Calculated properties

rev-vdW-DF2 gives a silver dopant on an indium site (Ag_In) in trigonal Mg₆PtIn₂ (P31m) (1 in 12) a DOS near EF (about ±0.4 eV) of 0.339 states/eV per atom.

DFT (PBEsol) gives hexagonal FePb (P6/mmm) a DOS near EF (about ±0.4 eV) of 0.823 states/eV per atom, a near-EF spin polarization of -28.00 % and a maximum spin magnetic moment on a single atom of 2.291 μ_B.

LDA (VWN) gives Sc substituting for Ta in TaS2 (R-3m) (25% Sc) a DOS near EF (about ±0.4 eV) of 0.328 states/eV per atom.

EV93 predicts that a neutral vacancy on the zinc sublattice (V_Zn) (site 1 of 3) in monoclinic SrMg₂Zn₉ (C2/m) (36-atom cell) has a DOS near EF (about ±0.4 eV) of 0.271 states/eV per atom.

MVS gives a sulfur dopant on a fluorine site (S_F) in rhombohedral PtAgF₆ (R3̄) (1 in 24) a DOS near EF (about ±0.4 eV) of 0.616 states/eV per atom.

HSE06 hybrid DFT gives a neutral Al vacancy (site 2 of 4) in TiAg2Al9 (P4/mmm) (48-atom cell) a DOS near EF (about ±0.4 eV) of 0.340 states/eV per atom.

DFT-LDA predicts that a neutral copper antisite on the silver site (Cu_Ag) in rhombohedral AgCu₆ (R3̄) (28-atom cell) has a DOS near EF (about ±0.4 eV) of 0.297 states/eV per atom.

HSE06 hybrid DFT gives a neutral O interstitial in BaIr2O6 (P-31m) (27-atom cell) a DOS near EF (about ±0.4 eV) of 0.241 states/eV per atom.

r2SCAN meta-GGA gives Zn substituting for Ni in MgLaNi2Si2 (C2/m) (1 in 8) a DOS near EF (about ±0.4 eV) of 0.539 states/eV per atom.

DFT-LDA gives a neutral vacancy on the molybdenum sublattice (v_Mo) in tetragonal V₂MoMn (P4/mmm) (32-atom cell) a DOS near EF (about ±0.4 eV) of 0.777 states/eV per atom.

vdW-DF2 predicts that a platinum dopant on a ruthenium site (Pt_Ru) in hexagonal Ru₃Rh (P6₃/mmc) (1 in 18) has a DOS near EF (about ±0.4 eV) of 1.006 states/eV per atom.

rMS-RPBEl predicts that A15 V3Pd (Pm-3n) has a DOS near EF (about ±0.4 eV) of 1.287 states/eV per atom.

rev-vdW-DF2 predicts that a gallium dopant on a silicon site (Ga_Si) in beta-ZrSi (1 in 12) has a DOS near EF (about ±0.4 eV) of 0.324 states/eV per atom.

r²SCAN+SOC gives a zirconium dopant on a hafnium site (Zr_Hf) in rhombohedral Hf₂V₃Rh (R3̄m) (1 in 8) (remark: doubtful: the average over energy may be far from the value at the Fermi level itself, and can even change the other way) a DOS near EF (about ±0.4 eV) of 0.814 states/eV per atom.

r2SCAN meta-GGA gives Sr3MgY3S8 (R-3m) a DOS near EF (about ±0.4 eV) of 0.194 states/eV per atom.

HSE06 hybrid DFT predicts that a manganese dopant on a bismuth site (Mn_Bi) (5-fold site) in orthorhombic Ba₂Ag₄Bi₃Sb (C222) (1 in 9) has a DOS near EF (about ±0.4 eV) of 0.235 states/eV per atom, a near-EF spin polarization of 1.17 %, a net spin magnetization integrated over the cell of 5.038 μ_B and a maximum spin magnetic moment on a single atom of 4.720 μ_B.

DFT-LDA gives rhombohedral Ti₅Ga₂C₃ (R3̄m) a DOS near EF (about ±0.4 eV) of 0.350 states/eV per atom.

HSE06 hybrid DFT predicts that cubic Ra₂ScPtO₆ (Fm3̄m) (remark: doubtful: the cells may be in different spin or electronic states, so their differences needn't come from the stated change) has a DOS near EF (about ±0.4 eV) of 0.524 states/eV per atom.

HSE06 hybrid DFT gives a neutral vacancy on the iridium sublattice (V_Ir) (next to 10 Ir and 2 Pt) in cubic Ir₇Pt (Fm3̄m) (32-atom cell) a DOS near EF (about ±0.4 eV) of 0.787 states/eV per atom.

r²SCAN+D4 gives orthorhombic Mg₄SbAsN (Cmcm) a DOS near EF (about ±0.4 eV) of 0.419 states/eV per atom.

r2SCAN meta-GGA gives a titanium dopant on an yttrium site (Ti_Y) in tetragonal YCoSi (P4/nmm) (1 in 8) a DOS near EF (about ±0.4 eV) of 0.709 states/eV per atom.

HSE06 hybrid DFT gives a neutral palladium antisite on the bismuth site (Pd_Bi) (11-fold site) in triclinic Pd₅Bi₂ (P1̄) (28-atom cell) a DOS near EF (about ±0.4 eV) of 0.387 states/eV per atom.

r2SCAN meta-GGA predicts that a neutral N interstitial in YCu3Al2 (P6/mmm) (36-atom cell) has a DOS near EF (about ±0.4 eV) of 0.382 states/eV per atom.

HISS predicts that a chlorine dopant on a carbon site (Cl_C) in rhombohedral MgHf₂C (R3m) (1 in 7) has a DOS near EF (about ±0.4 eV) of 0.379 states/eV per atom.